Calculated properties

| crystal | case | method | remark | molecular adsorption energy, E(surface + molecule) − E(surface) − E(molecule) [eV] |
|---|---|---|---|---|
| bare W(110) | MoO2Cl2 adsorbed on a full inhibitor layer of butylphosphonic acid (bound by BuPO3H2 → PC4H10O3* + ½ H2; 5.4 per nm²), 1.48 nm² cell | rev-vdW-DF2//r²SCAN+rVV10 | not checked against measurements; the adsorbed precursor is ionized, so this holds only at about one per cell | -0.91 |
| a-HfO2 slab with 6.7 surface OH per nm² | tetrakis(dimethylamido)hafnium adsorbed on a full inhibitor layer of butylamine (bound by BuNH2 + OH* → C4H10N* + H2O; 4.2 per nm²), 1.19 nm² cell | HSE06-D3(BJ)//r²SCAN+rVV10 | not checked against measurements; one patch of a glass that a learned potential made | -0.78 |
| a-SiO2 slab with 4.1 surface OH per nm² | benzotriazole adsorbed, 1.45 nm² cell | rev-vdW-DF2//r²SCAN+rVV10 | not checked against measurements; one patch of a glass that a learned potential made; the slab has a lower form | -1.39 |
| a-Al2O3 slab with 7.2 surface OH per nm² | Mo(CO)6 adsorbed on a full inhibitor layer of isopropanol (bound by iPrOH + OH* → C3H7O* + H2O; 3.6 per nm²), 1.11 nm² cell | HSE06-D3(BJ)//r²SCAN+rVV10 | not checked against measurements; one patch of a glass that a learned potential made; the slab has a lower form | -0.48 |
| clean C54-TiSi2(001) surface | bis(dimethylamino)dimethylsilane adsorbed, 1.57 nm² cell | rev-vdW-DF2//r²SCAN+rVV10 | not checked against measurements; the slab has a lower form | -1.21 |
| clean Cu(111) surface | bis(ethylcyclopentadienyl)ruthenium adsorbed on a full inhibitor layer of hexanethiol (bound by HexSH → C6H13S* + ½ H2; 6.1 per nm²), 1.48 nm² cell | optB88-vdW//r²SCAN+rVV10 | not checked against measurements | -0.58 |
| Si0.5Ge0.5(100), with OH on each dimer's Si and H on its Ge, on alternate sides of the row | butanethiol adsorbed, 1.22 nm² cell | HSE06-D3(BJ)//r²SCAN+rVV10 | not checked against measurements; one random arrangement of the alloy | -0.74 |
| clean Pt(111) surface | MoO2Cl2 adsorbed, 1.07 nm² cell | optB88-vdW//r²SCAN+rVV10 | not checked against measurements; its electronic state is in doubt; the adsorbed molecule has a nearly broken bond | -1.20 |
| clean Mo(110) surface | bis(ethylcyclopentadienyl)ruthenium adsorbed on a full inhibitor layer of ethanol (bound by EtOH → C2H5O* + ½ H2; 5.9 per nm²), 1.54 nm² cell | r²SCAN+rVV10 | not checked against measurements | -0.69 |
| bare TiN(100) surface | bis(cyclopentadienyl)dihydridomolybdenum adsorbed on a full inhibitor layer of acetylacetone (enol) (bound by Hacac → C5H7O2* + ½ H2; 3.4 per nm²), 1.78 nm² cell | rev-vdW-DF2//r²SCAN+rVV10 | not checked against measurements | -0.50 |
| Si(100)-(2×1), with one H on each dimer atom | tricarbonyl(trimethylenemethane)ruthenium adsorbed on a full inhibitor layer of butylphosphonic acid (bound by BuPO3H2 + H* → PC4H10O3* + H2; 5.1 per nm²), less one molecule per cell,, 1.18 nm² cell | HSE06-D3(BJ)//r²SCAN+rVV10 | not checked against measurements | -0.54 |
| β-Si3N4(0001) with 6.0 OH and 6.0 NH per nm² | Hf(NO3)4 adsorbed, 1.50 nm² cell | r²SCAN+rVV10 | not checked against measurements; includes a surface proton's move; the slab has a lower form | -1.85 |
| wurtzite CoO(0001) with 5.7 bridging OH per nm² (a model of cobalt's native oxide) | Mo(CO)6 adsorbed, 1.40 nm² cell | rev-vdW-DF2//r²SCAN+rVV10 | not checked against measurements; this method nearly closes the oxide's gap | -0.37 |
| amorphous TiO2 with 4.1 OH per nm² | pyridine adsorbed, 1.46 nm² cell | ωB97M-V//r²SCAN+rVV10 | not checked against measurements; one patch of a glass that a learned potential made | -1.41 |
| a-InGaZnO4 slab with 6.9 surface OH per nm² | butanethiol adsorbed, 1.16 nm² cell | ωB97M-V//r²SCAN+rVV10 | not checked against measurements; one patch of a glass that a learned potential made; the slab has a lower form | -0.94 |
| amorphous MoO3 with 4.1 × 10¹⁴ OH/cm² (model of Mo native oxide) | HfCl4 adsorbed on a full inhibitor layer of acetylacetone (enol) (bound by Hacac + OH* → C5H7O2* + H2O; 4.1 per nm²), less one molecule per cell,, 1.46 nm² cell | r²SCAN+rVV10 | not checked against measurements; a better pose may have been missed; one patch of a glass that a learned potential made; the inhibitor has turned some surface atoms into loose molecules, and may etch; the reference layer relaxed to a lower form | -1.14 |
| clean Ru(0001) surface | MoO2Cl2 adsorbed on a full inhibitor layer of 3-hexyne (bound by hexyne → C6H9* + ½ H2; 3.2 per nm²), 1.57 nm² cell | r²SCAN+rVV10 | not checked against measurements | -0.68 |
| hydroxylated m-ZrO2(-111) slab carrying 4.5 bridging OH per nm² | tetrakis(dimethylamido)hafnium adsorbed on a full inhibitor layer of butylphosphonic acid (bound by BuPO3H2 + OH* → PC4H10O3* + H2O; 4.5 per nm²), less one molecule per cell,, 1.33 nm² cell | HSE06-D3(BJ)//r²SCAN+rVV10 | not checked against measurements; the reference layer relaxed to a lower form | -0.90 |
| model native oxide of Cu: Cu2O(100), bridging OH coverage 5.6 per nm² | bis(ethylcyclopentadienyl)ruthenium adsorbed on a full inhibitor layer of bis(dimethylamino)dimethylsilane (bound by SiMe2(NMe2)2 + H* → SiC4H12N* + C2H7N; 1.4 per nm²), less one molecule per cell,, 1.43 nm² cell | optB88-vdW//r²SCAN+rVV10 | not checked against measurements | -1.44 |
| AlN(0001) with 3/4 ML NH2 and 1/4 ML NH3 on the top-layer Al atoms | MoF6 adsorbed, 1.00 nm² cell | rev-vdW-DF2//r²SCAN+rVV10 | not checked against measurements; includes a surface proton's move; the polar slab has an unscreened field | -1.18 |